Simulation summary

bare Si0.5Ge0.5(100), with buckled dimers (p(2×2)) versus amorphous Al2O3 with 7.2 OH per nm², initial uptake of SiH2Cl2 with no inhibitor, precursor at 10 Pa by transition-state theory on HSE06-D3(BJ)//r2SCAN+rVV10 (no better than guessing on published processes) (remark: r2SCAN+rVV10 missed its lab check on sticking probabilities; first steps on ideal surfaces, not a film's selectivity; one patch of a glass that a learned potential made; the slab has a lower form; this approach missed its lab check on selectivity; uptake on Al2O3 may be too high; uptake on bare SiGe may be too low) → log10 of the uptake rate on bare SiGe over that on Al2O3 (400 °C) -1.9